[r2SCAN+rVV10] C14H13N5O5 (P-1): volume per atom = 9.5 Å³ per atom